SiO2/Si(001) interface at a compressive biaxial strain of 1.5%, Si dangling bond (backed by two Si and one O) (charge +1; 1.0 Å into the Si from the interface; nearest its centre are Si at 0.0 Å, O at 1.6 Å and Si at 2.3 Å) in a stack | PBEsol on HSE06 geometries (remark: atoms' shifts narrowly missed their lab check; one small model of the interface) | initial-state Si 2p binding-energy shift caused by the defect (one atom 3.4 Å from the defect's centre) 0.44 eV | initial-state Si 2p binding-energy shift caused by the defect (one atom 3.6 Å from the defect's centre) 0.52 eV | initial-state Si 2p binding-energy shift caused by the defect (mean over 3 atoms 3.8 Å from the defect's centre, the lower in value of 2 sorts there) 0.34 eV | initial-state Si 2p binding-energy shift caused by the defect (one atom 3.8 Å from the defect's centre, the higher in value of 2 sorts there) 0.43 eV | initial-state O 1s binding-energy shift caused by the defect (one atom 3.8 Å from the defect's centre, the lower in value of 2 sorts there) 0.33 eV | initial-state O 1s binding-energy shift caused by the defect (one atom 3.8 Å from the defect's centre, the higher in value of 2 sorts there) 0.51 eV